According to r2SCAN+rVV10, ferroelectric orthorhombic (Pca2_1) Hf0.5Zr0.5O2(001) sandwiched between CoSi2(110) electrodes under short-circuit conditions (8 cation planes thick, ordered alloy, fluorite-type CoSi2 strained to fit the film, abrupt single-domain model, polarization counted from cubic fluorite, at the interface that the polarization points away from) (remark: not checked against measurements) has a distance between the film's outermost cation plane and the first electrode plane of 2.67 Å, a buckling of the interfacial electrode plane of 0.33 Å, a net Bader charge on the half of the electrode adjacent to the interface of 4.84 e/nm², a mean Bader charge q_Bader of the film's outermost O of -1.49 e and a maximum height of the film's O atoms above its outermost cation plane of 1.69 Å.
According to ωB97M-V//ωB97X-D3(BJ), the dissociation of gaseous ZrOF2⁺ into ZrF2 and O⁺ (remark: not checked against measurements; a ground state's spin is unsure) has a 0 K dissociation energy of 10.80 eV.
At the transition-state theory with Eckart tunneling on r2SCAN-D4//ωB97X-D3(BJ) (ωB97X-V for some structures) level, the reaction MoCl4(g) + SiHCl3(g) → Mo(SiCl3)Cl3(g) + HCl(g) (remark: not checked against measurements) shows a base-10 logarithm of the limiting high-pressure rate constant k∞ in cm³ molecule⁻¹ s⁻¹ at 100 °C of -33.5, a base-10 logarithm of the limiting high-pressure rate constant k∞ in cm³ molecule⁻¹ s⁻¹ at 200 °C of -29.5, a base-10 logarithm of the limiting high-pressure rate constant k∞ in cm³ molecule⁻¹ s⁻¹ at 300 °C of -26.8 and a base-10 logarithm of the limiting high-pressure rate constant k∞ in cm³ molecule⁻¹ s⁻¹ at 400 °C of -24.9.
At the optB88-vdW//rev-vdW-DF2 level, Nb(CH3O)5(a) → Nb(CH3O)4(a) + CH3O(a) at the Si-terminated NbSi2(10-12) surface (remark: this method puts whole depositions too far uphill) shows a reaction energy with each species adsorbed separately of -0.50 eV.
According to HSE06, P on Si's site next to a vacancy of C in 4H-SiC (P63mc) (in its lowest form at each charge) (remark: its two charges lie on unlike sites or axes; not checked against measurements) has a CTL (+1/0) referenced to the valence band edge, cell volume changed hydrostatically by -1.5% of 2.150 eV, a CTL (+1/0) referenced to the valence band edge, cell volume changed hydrostatically by +1.5% of 2.155 eV, a thermodynamic transition level ε(+1/0) relative to the valence band maximum under -2% biaxial strain in the (001) plane of 2.133 eV, a (+1/0) charge transition level above the VBM at -1% strain under uniaxial stress along [100], most favorable defect orientation of 1.997 eV and a (+1/0) charge transition level above the VBM at +1% strain under uniaxial stress along [100], most favorable defect orientation of 2.043 eV.
According to ωB97M-V//ωB97X-D3(BJ), gas-phase cleavage of Fe(C2H4)(CO)3⁺ into Fe(CO)3 and C2H4 with charge retention on C2H4 (remark: not checked against measurements; far from the other functionals; a ground state's spin is unsure) has a 0 K dissociation energy of 4.88 eV.
At the harmonic transition-state theory on rev-vdW-DF2 level, the reaction Al(acac)Cl2* → AlCl2* + acac* on Al-terminated θ-CuAl2(001) (acac: acetylacetonate) (remark: this method missed its lab check on barriers; DFT didn't follow the whole path) shows a reactive sticking coefficient at 300 °C (log10) of 0.0.
At the ωB97M-V//ωB97X-D3(BJ) level, the gas-phase dissociation Ti(MeCp)I3⁺ (rearranged) → Ti(MeCp)I2⁺ + I (remark: not checked against measurements) shows a 0 K dissociation energy of 1.24 eV.